a free-standing (100) film of 6 cation layers cut from polar orthorhombic (Pca21) ZrO2 (polar axis c, 1×2 cell, bare, doped with 1 Sr for Zr and 1 O vacancy per 51 Å² cell, dopants in the outermost cation layer) was studied in LDA on r2SCAN+rVV10 geometries (remark: not checked against measurements), where its doping reaction energy (reactant: rock-salt SrO, by-product: monoclinic ZrO2) equals -1.008 eV per Sr and its doping-induced change in the vacuum level difference (dopant-side surface minus opposite surface) equals -1.16 eV.

a polar o-phase (Pca21) Hf0.5Zr0.5O2 (001) film with 6 layers of metal ions and vacuum on both sides (polar axis c, Hf and Zr in alternate planes, 1×2 cell, with 2 × (OH⁻ added on the positive face and H⁺ added on the negative face), doped with 1 Sr for Hf and 1 O vacancy per 53 Å² cell, dopants in the middle layers) was studied in LDA on r2SCAN+rVV10 geometries (remark: not checked against measurements; the doped film is only metastable), where its doping reaction energy (reactant: rock-salt SrO, by-product: monoclinic HfO2) equals -0.033 eV per Sr.